1. ordered Ga$_{0.5}$Al$_{0.5}$As$_{0.5}$Sb$_{0.5}$ in R3m, -3% biaxial strain in the (0001) plane: GGA-PBE (remark: doubtful: it includes the strain energy of another functional's geometry) energy relative to the unstrained cell 38.03 meV/atom
2. hexagonal WC in P$\bar{6}$m2, +1.2% shear strain between [1-100] and [11-20]: SevenNet-0 (machine-learned potential) energy relative to the unstrained cell 0.494 meV/atom, shear stress 1.248 GPa
3. ordered K$_{0.5}$Li$_{0.5}$HO in Pm, -3% biaxial strain in the (100) plane: SevenNet-l3i5 (machine-learned potential) energy relative to the unstrained cell 3.493 meV/atom, mean in-plane stress, positive in tension -1.520 GPa
4. BaAlSiH in P3m1, +0.5% biaxial strain in the (0001) plane: DFT-LDA energy relative to the unstrained cell 0.471 meV/atom, mean in-plane stress, positive in tension 0.748 GPa
5. MgI$_2$ in R$\bar{3}$m, +3% biaxial strain in the (0001) plane: r2SCAN+rVV10 energy relative to the unstrained cell 10.84 meV/atom, mean in-plane stress, positive in tension 1.622 GPa
6. ordered Ge$_{0.5}$Si$_{0.5}$O$_2$ in Cmmm, +2.4% uniaxial strain along [100]: SevenNet-l3i5 (machine-learned potential) energy relative to the unstrained cell 6.930 meV/atom, uniaxial stress, positive in tension 10.28 GPa
7. Tl2O, sheet, +3% biaxial strain in its plane: PBE+SOC energy relative to the unstrained cell 7.969 meV/atom, mean in-plane stress, positive in tension 1.038 N/m
8. Heusler MgNi2In in Fm-3m, +0.75% biaxial strain in the (001) plane: r²SCAN (remark: doubtful: it includes the strain energy of another functional's geometry) energy relative to the unstrained cell 1.321 meV/atom
9. SnGe2N4 in Imma, +1.5% biaxial strain in the (001) plane, other dimensions held: PET-MAD-S 1.6 (machine-learned potential) energy relative to the unstrained cell 7.132 meV/atom, mean in-plane stress, positive in tension 6.677 GPa
10. Re3Mn3In2C2 in P-4m2, -3% biaxial strain in the (001) plane: MACE-MPA-0 (machine-learned potential) (remark: not the ground state) energy relative to the unstrained cell 30.13 meV/atom, mean in-plane stress, positive in tension -12.99 GPa
11. Mg2Cu5 in I4/mmm, +3% biaxial strain in the (001) plane, other dimensions held: GGA-PBE (remark: doubtful) energy relative to the unstrained cell 12.88 meV/atom
12. Cu$_3$Al$_5$ in Pm, +2% uniaxial strain along [100], other dimensions held: GGA-PBE (remark: doubtful) energy relative to the unstrained cell 2.891 meV/atom